DFT results

formula & symmetry & case & method & remark & isotropic component of the aluminum-27 hyperfine interaction [MHz] & ²⁷Al dipolar hyperfine coupling b (A$_∥$ = a$_{iso}$ + 2b) [MHz] \\
\hline
alpha-Al2O3 & R-3c & C on Al's site next to a vacancy of Al, charge +3, spin 5/2, about C1 symmetry, nucleus: Al with 6 O at 1.91 to 1.93 Å, part of the defect, 3.69 Å from the atom with the most spin & PBEsol on HSE06 geometries & the isotropic part lacks core polarization & -0.58 & 0.15 \\
wurtzite AlN & P63mc & As on Al's site, charge -1, spin 1/2, about Cs symmetry, nucleus: Al with 4 N at 1.82 to 1.91 Å, 3.43 Å from the atom with the most spin & HSE06 & this charge is never the stable one; the isotropic part lacks core polarization & -6.31 & 1.04 \\